Q: What does r2SCAN+rVV10 give for the band of the bend of OH bonded to Si (mixed with the Si-O stretch of OH bonded to Si; 2 modes per cell) at the reacting site after the step O-H* + O-HfI3* → (O)2HfI2* + HI (earlier: HfI4 binds at O-H and loses I as HI) on a-SiO2 (4.1 OH/nm²) (1.5 nm² cell) (remark: not checked against measurements; one small patch, and a learned potential made the glass; the product may have lower forms; less sure, as it couples to atoms that were held)?
A: The infrared intensity (per cell, field normal to the surface) is 34 km/mol.

Task: estimate the PBEsol result for the band of the O-H stretch of weakly hydrogen-bonded OH bonded to Si (mixed with the O-H stretch of OH bonded to Si; one mode per cell) at the reacting site after the step O-H* + SiMe3(NMe2) → O-SiMe3* + HNMe2 on OH-modified Si(111) with one Si–OH bond at every surface Si atom (1.2 nm² cell) (remark: not checked against measurements; an idealized termination; the product may have lower forms).
Answer: infrared intensity (per cell, field normal to the surface) 1.7 km/mol